Calculated properties

Calculations on B_O in rutile SnO2 with DD-RSH-CAM (remark: an unsure finite-size correction; the host's gap may be too wide) yield a transition level (5+/3+) above E_v of 2.60 eV and a transition level (5+/3+) below E_c of 1.54 eV. With r2SCAN+rVV10 on r2SCAN geometries, we obtain for an additional ruthenium atom in the amorphous MgSiO3 matrix (mean over cells' lowest sites) (remark: not checked against measurements; a learned potential made the glass) a triple donor level (3+/2+) above E_v of 1.28 eV, a double donor level (2+/+) above E_v of 1.65 eV and a transition level (+/-) above E_v of 2.79 eV. With dielectric-dependent range-separated hybrid r2SCAN, we obtain for an adjacent top–bottom S vacancy pair in free-standing monolayer 1T-PtS2 (remark: such values missed their lab check) a donor level (+/0) above E_v of 0.91 eV, a donor level (+/0) below E_c of 2.25 eV, an ε(+1/0) − E_vac of -6.35 eV, an acceptor level (0/-) above E_v of 2.11 eV, an acceptor level (0/-) below E_c of 1.05 eV and an ε(0/-1) − E_vac of -5.15 eV. Calculations on Ti on Mo's site in free-standing monolayer 2H-MoS2 with HSE06 (remark: such values missed their lab check) yield a donor level (+/0) above E_v of -0.02 eV, a donor level (+/0) below E_c of 2.24 eV, an ε(+1/0) − E_vac of -6.39 eV, an acceptor level (0/-) above E_v of 0.91 eV, an acceptor level (0/-) below E_c of 1.31 eV and an ε(0/-1) − E_vac of -5.46 eV. With r2SCAN+rVV10 on r2SCAN geometries, we obtain for an additional rhodium atom in the amorphous HfSiO4 matrix (mean over cells' lowest sites) (remark: not checked against measurements; a learned potential made the glass) a triple donor level (3+/2+) above E_v of 0.75 eV, a double donor level (2+/+) above E_v of 1.85 eV, a donor level (+/0) above E_v of 2.63 eV and an acceptor level (0/-) above E_v of 2.96 eV. Calculations on Cd_Al in AlN (net spin 2 μB at charge +1 and 1 μB at charge 0) with r2SCAN (remark: this method missed its lab check) yield a donor level (+/0) above E_v of 0.03 eV and a donor level (+/0) below E_c of 4.88 eV. With HSE06, we obtain for Br_C in 4H-SiC (on the 2b site with 4 Si neighbours at a mean 1.88 Å) (remark: the host's gap may be too narrow) a triple donor level (3+/2+) above E_v of 1.79 eV, a triple donor level (3+/2+) below E_c of 1.35 eV, an acceptor level (0/-) above E_v of 2.76 eV and an acceptor level (0/-) below E_c of 0.38 eV. With r2SCAN+rVV10 with HSE06 band edges + a polaron self-interaction correction, we obtain for Er at the B position in h-BN (remark: may be too deep; the host's gap may be too narrow; 4f levels left out) a donor level (+/0) above E_v of 1.13 eV and a donor level (+/0) below E_c of 4.38 eV. With PBEsol on r2SCAN geometries, we obtain for an interstitial Ca solute atom in hydrogen-containing amorphous silicon nitride (SiN:H, 20% H) (mean over cells' lowest sites) (remark: not checked against measurements; the glass is a bond-switching model; the guest binds to a flaw of the glass in some cells; a charge between them is left out, as it didn't stay on the guest) a transition level (2+/0) above E_v of 1.55 eV. With HSE06, we obtain for Ta_Zn in ZnTe (remark: spin-orbit coupling matters here, and is left out; less sure for a partly filled d or f shell; a charge may not be stable) a double donor level (2+/+) above E_v of 0.19 eV and a double donor level (2+/+) below E_c of 2.13 eV. With HSE06, we obtain for the nitrogen-on-oxygen substitutional defect in amorphous indium-gallium-zinc oxide (In:Ga:Zn molar ratio of 1:4:1) (at an O site originally bonded to Ga at 1.81 Å, Ga at 1.93 Å, Ga at 1.94 Å) (remark: a learned potential made the glass; not checked against measurements, and a related check on crystals missed; one site in one model; includes a lasting rearrangement of the glass) a transition level (+/-) above E_v of 1.80 eV. Calculations on a V_O-Al_Hf pair in HfO2 (Pca21) (in its lowest form at each charge) with r2SCAN (remark: its two charges lie on unlike sites or axes; not checked against measurements) yield a donor level (+/0) above E_v of 3.22 eV, a pressure coefficient of the (+1/0) charge transition level with respect to the valence band edge of -41 meV/GPa and a shift per unit pressure of the (+1/0) trap depth measured from the conduction band edge, E_C − E_T of 53 meV/GPa.